[ωB97X-D3(BJ)] product complex of the gas-phase ligand exchange TiHCpCl2 + SiH4 → TiH2CpCl + SiH3Cl, singlet: Ti–Cl distance (bond broken in the reaction) = 4.22 Å, Ti-Cl MBO (bond broken on reaction) = 0.05, Si–H distance (bond broken in the reaction) = 1.75 Å, Si-H MBO (bond broken on reaction) = 0.39, r(Ti–H) for the bond made in the reaction = 1.73 Å, Mayer bond index of the Ti-H bond that the reaction creates = 0.54
[ωB97X-D3(BJ)] intermediate of the gas-phase ligand exchange TiHCpCl2 + BH3 → TiH2CpCl + BH2Cl, singlet, with both the old and the new bonds: Ti–Cl distance (bond broken in the reaction) = 2.48 Å, Ti-Cl MBO (bond broken on reaction) = 0.49, B–H distance (bond broken in the reaction) = 1.25 Å, B-H MBO (bond broken on reaction) = 0.70, r(Ti–H) for the bond made in the reaction = 1.95 Å, Mayer bond index of the Ti-H bond that the reaction creates = 0.26